Computed values

| Compound | Case | Theory | Remark | Strongest-binding-site segregation energy, relative to the most stable site in bulk Mo (negative if bound) [eV] |
|---|---|---|---|---|
| Sn in bcc Mo (at the Σ13 (431)[1̄11] STGB) | solute concentration per unit boundary area: 0.99 nm⁻² | RPBE | the same calculation in r2SCAN missed its lab check | -0.75 |